[PBEsol] Mn2PAs (Pmn21), -3% biaxial strain in the (001) plane: longest distance from As to its first shell of neighbours = 2.647 Å, strain normal to the (001) plane = 2.411 %
[PBEsol] InAlPAs (Pmm2), +0.75% biaxial strain in the (001) plane: longest distance from As to its first shell of neighbours = 2.605 Å, strain normal to the (001) plane = -0.834 %
[PBE] In2GaPAs2 (#44), ε_biax = +1.5% in the (100) plane: longest distance from As to its first shell of neighbours = 2.672 Å, strain normal to the (100) plane = -0.854 %
[PBEsol] ordered InAs0.75Sb0.25 (#8), ε_biax = -1% in the (001) plane: longest distance from As to its first shell of neighbours = 2.678 Å, strain normal to the (001) plane = 0.896 %
[PBEsol] low-temperature Li3AsO4: longest distance from As to its first shell of neighbours = 1.725 Å
[PBE] LaAsTe3 (#11), uniaxially strained by +1.5% along [100]: longest distance from As to its first shell of neighbours = 2.666 Å, mean transverse strain = -0.290 %
[PBEsol] ordered NbAs0.5P0.5 (#44), ε_biax = -0.8% in the (001) plane: longest distance from As to its first shell of neighbours = 2.598 Å, strain normal to the (001) plane = 0.823 %
[PBEsol] Ca3Zn4As4 (#71), external pressure of 10 GPa: longest distance from As to its first shell of neighbours = 2.896 Å, change in volume = -11.41 %
[r2SCAN] ordered In0.875Al0.125As (#25), ε_biax = +1.5% in the (001) plane: longest distance from As to its first shell of neighbours = 2.670 Å, strain normal to the (001) plane = -1.634 %
[PBE] InAlAsSb (#25), ε_biax = +1.5% in the (100) plane: longest distance from As to its first shell of neighbours = 2.708 Å, strain normal to the (100) plane = -0.916 %
[PBE+D3(BJ)] Sb2AsPF (#12), ε_biax = -1% in the (001) plane: longest distance from As to its first shell of neighbours = 2.711 Å, strain normal to the (001) plane = 0.773 %
[rVV10] VSnAs2Cl2 (P2/m), at 2 GPa: longest distance from As to its first shell of neighbours = 2.517 Å, change in volume = -3.889 %
[rVV10] Al2B2N3As (Pmm2), at 4 GPa: longest distance from As to its first shell of neighbours = 2.008 Å, change in volume = -10.48 %
[PBEsol] InGaAlAs3 (#8), uniaxially strained by +1% along [001]: longest distance from As to its first shell of neighbours = 2.639 Å, mean transverse strain = -0.331 %
[PBE] InGaPAs (#25), uniaxially strained by +1.2% along [010]: longest distance from As to its first shell of neighbours = 2.635 Å, mean transverse strain = -0.281 %
[PBE] BaGa2As2 (P21/c), -1.2% biaxial strain in the (001) plane: longest distance from As to its first shell of neighbours = 2.599 Å, strain normal to the (001) plane = 1.101 %